Calculated properties

r²SCAN+rVV10 predicts that anatase TiO₂(101) after O-to-F exchange of 7.8 O atoms/nm² (2 F per O removed), starting from the clean surface (1.16 nm^2 surface supercell) (remark: a rebuilt layer, which a real surface needn't reach; from a provisional projection) has a mean F-Ti ICOHP (added F bonded to 1 Ti) of -6.50 eV and a mean F-Ti bond order ICOBI (added F bonded to 1 Ti) of 0.99.